First-principles data

Compound  Space group  Method  Isotropic Migdal–Eliashberg critical temperature [K]  experimental value
Th2CH3  P-3m1  isotropic Eliashberg theory in PBEsol  4.6  -
Ru<sub>2</sub>CaAs<sub>2</sub>  I4/mmm, No. 139  isotropic Eliashberg theory in PBEsol  0.0  -
Pd2AgAuH2  Cmmm  isotropic Eliashberg theory in PBEsol  2.2  -
1T-RhTe2  P-3m1  isotropic Eliashberg theory in PBEsol  2.8  RhTe2 (phase not stated): superconducting temperature 1.51 K